First-principles data

When bismuth(III) sulfide (space group P-3m1, no. 164) is calculated with r²SCAN+rVV10, the static dielectric constant κ is 50.3. Measurements on Bi2S3 (Pnma) find a static permittivity of 100 (single crystal). We ran r²SCAN on Cl5 O1 Rb1 W1 (space group P1, no. 1) and found that its ion-clamped dielectric constant (r²SCAN) is 3.49. When Ac1 Bi1 Te1 (space group Pnma, no. 62) is calculated with r²SCAN, the formation enthalpy is -1.39 eV/atom. When Ba3 Br1 Ga1 S4 (space group I4/mcm, no. 140) is calculated with r²SCAN+rVV10, the total magnetic moment per atom is 0.00 Bohr magnetons per atom.